Calculated properties

Si:As (N_As = 1.2×10¹⁵ cm⁻³, strain = +0.11%) by VASP (PBEsol) => Eb 35.3 meV, √⟨r²⟩ 3.09 nm, carrier freeze-out point 64.4 K
strained Si (ε = +0.42%) doped to N_Ga = 7 × 10¹³ cm⁻³ by VASP (PBEsol) => Eb 41.4 meV, carrier freeze-out point 58.0 K
+0.6%-strained GaP with Mg impurities at a density of 1×10¹⁴ cm⁻³ by VASP (PBEsol) => Eb 42.7 meV, √⟨r²⟩ 2.61 nm, carrier freeze-out point 61.1 K